Q: What does r²SCAN+rVV10 give for tetragonal (P42/nmc) HfO2 with Ti on 12.5% of the cation sites (clamped to the polar phase's (111) plane at -2% biaxial strain, in its own lowest orientation, one quasi-random Hf28Ti4O64 cell) (remark: not checked against measurements; the tetragonal cell is distorted, and is tetragonal only on average; the atoms moved further after the cell was relaxed, which leaves some stress)?
A: The average high-frequency dielectric constant ε∞ is 4.90.

Task: estimate the PBEsol result for the P21/c monoclinic phase of HfO2 with Eu dopants at 6.25% of cation sites and charge-neutralizing O vacancies at 1.56% of sites (relaxed lattice parameters and positions (zero stress), one Hf30Eu2O63 SQS, no configurational averaging) (remark: not checked against measurements).
Answer: average high-frequency dielectric constant ε∞ 4.88

Task: estimate the r²SCAN+rVV10 result for Hf0.5Zr0.5O2 with the monoclinic P21/c structure and dual cation substitution by Sc (6.25%) and W (3.12%) (relaxed lattice parameters and positions (zero stress), one Zr15Hf14Sc2WO64 SQS, no configurational averaging) (remark: not checked against measurements).
Answer: average high-frequency dielectric constant ε∞ 4.81

Task: estimate the LDA result for tetragonal (P42/nmc) HfO2:Y with Y at a cation-site fraction of 6.25% and compensating V_O at an O-site fraction of 1.56% (Hf30Y2O63 SQS supercell, one configuration, matched to the polar phase's (111) plane at 0% biaxial strain, own lowest-energy orientation) (remark: not checked against measurements).
Answer: average high-frequency dielectric constant ε∞ 5.13

Q: What does r²SCAN+rVV10 give for ZrO2 (polar orthorhombic Pca2₁) doped with Ni on 9.38% of the cation sublattice and charge-balanced by vacancies on 4.69% of O sites (relaxed lattice parameters and positions (zero stress), one Zr29Ni3O61 SQS, no configurational averaging) (remark: not checked against measurements)?
A: The average high-frequency dielectric constant ε∞ is 5.01.

Q: What does HSE06 give for tetragonal (P42/nmc) ZrO2:Fe with Fe at a cation-site fraction of 12.5% and compensating V_O at an O-site fraction of 3.12% (relaxed lattice parameters and positions (zero stress), one Zr28Fe4O62 SQS, no configurational averaging) (remark: not checked against measurements; the tetragonal cell is distorted, and is tetragonal only on average)?
A: The average high-frequency dielectric constant ε∞ is 4.75.

Q: What does LDA give for tetragonal Hf0.5Zr0.5O2 (P42/nmc) (Hf16Zr16O64 SQS supercell, one configuration, matched to the polar phase's (111) plane at -3% biaxial strain, own lowest-energy orientation) (remark: not checked against measurements; the tetragonal cell is distorted, and is tetragonal only on average)?
A: The average high-frequency dielectric constant ε∞ is 5.14.

Task: estimate the r2SCAN result for polar orthorhombic (Pca21) ZrO2 with C on 3.12% of the cation sites (stress-free, one quasi-random Zr31CO64 cell) (remark: not checked against measurements).
Answer: average high-frequency dielectric constant ε∞ 4.95